## CsRbC2O2 (space group Cmcm)
HSE06 hybrid DFT results
mean nearest-neighbour (NN) distance of rubidium for a coordination number of 9: 3.127 Å